Simulation summary

Ga4TeSe2S (P3m1) by GW (G0W0@PBEsol) → theoretical band-gap energy 1.2 eV
Sn2GeSiO8 (P-4m2) by revPBE+D3(BJ) (remark: doubtful: it includes the strain energy of another functional's geometry) → formation energy from the elements -1.5 eV atom⁻¹
orthorhombic Hf₂ZrNbO₈ (Amm2), biaxially strained by +1% in the (010) plane by rev-vdW-DF2 → theoretical band-gap energy 0.0 eV
Ti2NbC2N (I4mm) by DFT-PBEsol → volume per atom 10 Å³/atom